Calculated properties

When a sheet of BiSbSe3 (+2% biaxial strain in its plane) is calculated with PBE, the electron affinity (EA) is 5.31 eV.